DFT results

VPtGe (P21/m)
functional: GGA-PBEsol
average DOS within approximately ±0.2 eV of the Fermi level: 0.515 states/eV per atom

tetragonal YC2 (I4/mmm), +1% [110] uniaxial strain
functional: N12
frequency of the lowest Γ-point optical mode (negative values denote imaginary frequencies): 314.1 cm^-1

Sb2Se2BrCl (Pm)
functional: r²SCAN
remark: doubtful: it includes the strain energy of another functional's geometry
mixing energy relative to SbSeCl and SbSeBr in the P3m1 structure: 0.467 meV/atom

TiP-type ZrAs (P63/mmc)
functional: optPBE-vdW
average DOS within approximately ±0.2 eV of the Fermi level: 0.346 states/eV per atom

ZnAlBO4 (I-4), P = 8 GPa
functional: HSE
computed energy band gap: 6.33 eV

HgZn3TeSe3 (Pm)
functional: r²SCAN
computed energy band gap: 0.85 eV

hexagonal CdSe, uniaxial ε_[1-100] = +2%, ε⊥ = 0
functional: HSE
computed energy band gap: 1.49 eV
lab value: unstrained CdSe (P63mc): band gap = 1.8 eV (295 K)

MgCd2SeTe2 (Cm)
functional: GGA-PBEsol
computed energy band gap: 0.99 eV

Al2Ir (C2/m)
functional: GGA-PBEsol
polycrystalline P-wave velocity: 5.075 km s⁻¹
polycrystalline shear wave velocity: 2.682 km s⁻¹
elastic Debye temperature θD: 366.8 K

CsIrTe2 (P63/mmc)
functional: DFT-LDA
frequency of the lowest Γ-point optical mode (negative values denote imaginary frequencies): 28.21 cm^-1

PbSn3SeS3 (Amm2)
functional: r²SCAN
density: 5.851 g/cc
mean nearest-neighbour distance: 2.832 Å
lattice parameter a: 4.146 Å
b lattice parameter: 11.81 Å
lattice constant c: 8.561 Å
average distance between Se and its 6 nearest neighbours: 3.015 Å

Ta3Ge2Si4 (C222)
functional: SevenNet-l3i5 (machine-learned potential)
remark: without LO-TO splitting
highest optical phonon frequency at Γ: 378 cm^-1

Al2C (P-3m1)
functional: rVV10
remark: without LO-TO splitting
highest optical phonon frequency at Γ: 562 cm^-1

NaSbN2 (R-3m)
functional: GGA-PBEsol
V/N: 12.6 Å3/atom

In2PbBr6 (R3)
functional: PET-MAD-S 1.6 (machine-learned potential)
elastic constant C44: 6.28 GPa
Voigt-Reuss-Hill Poisson ratio ν_VRH: 0.360
polycrystalline P-wave velocity: 1.781 km s⁻¹
polycrystalline shear wave velocity: 0.834 km s⁻¹
elastic Debye temperature θD: 86.22 K

Ag2HgSnSTe3 (Cm), P = 8 GPa
functional: GGA-PBEsol
density: 8.178 g/cc
mean nearest-neighbour distance: 2.539 Å
minimum first-shell coordination distance d_min of S: 2.409 Å
longest S bond length in the first coordination shell: 3.004 Å
relative change in volume ΔV/V0: -20.52 %

NiPdAg2O4 (P2/m), (001)-plane biaxial strain: +2%
functional: PET-MAD-S 1.6 (machine-learned potential)
remark: without LO-TO splitting
highest optical phonon frequency at Γ: 667 cm^-1

CaPbSO6 (P312)
functional: MACE-MPA-0+D3(BJ) (machine-learned potential)
V/N: 12.7 Å3/atom

Sr2Au2CoO2S2 (I4/mmm)
functional: r²SCAN
V/N: 17.0 Å3/atom

MgCd3Te4 (Pmm2)
functional: GGA-PBEsol
frequency of the lowest Γ-point optical mode (negative values denote imaginary frequencies): 32.49 cm^-1

PtZn2 (P-3m1)
functional: PBEsol+SOC
remark: without LO-TO splitting
highest optical phonon frequency at Γ: 207 cm^-1

hexagonal close-packed Ni, sheared by +1.5% between the [1-100] and [11-20] axes
functional: r²SCAN
remark: without LO-TO splitting
highest optical phonon frequency at Γ: 290 cm^-1

InGa3AlSb5 (R3m), (0001)-plane biaxial strain: +1%
functional: GGA-PBEsol
strain energy: 1.953 meV/atom
average in-plane normal stress (+ tensile, − compressive): 1.031 GPa

NaCl-type YSb
functional: PET-OMAD-S (machine-learned potential)
GH: 35.49 GPa
Hill-averaged Young's modulus: 90.38 GPa
elastic constant C11: 159.7 GPa
elastic constant C12: 19.79 GPa
elastic constant C44: 21.71 GPa
Voigt-Reuss-Hill Poisson ratio ν_VRH: 0.273